With r2SCAN, we obtain for Br6Fr2KY (space group Fm-3m, no. 225) (remark: doubtful) a mean electron effective mass of 0.78 electron masses.
With GAM, we obtain for Au$_{2}$As (space group Fm-3m, No. 225) a formation energy of 0.3 eV per atom.
Calculations on ZnIn$_{2}$SnP$_{4}$ (space group I-42m, No. 121) with LDA yield a computed smallest direct gap of 0.680 eV.
Calculations on AuRhIn2 (space group P4/mmm) (on the lattice of IrRhIn2) with LDA yield a density of states within about 0.2 eV of the Fermi level of 0.407 states/eV per atom and a mean Fermi velocity of 7.364 10⁵ m/s.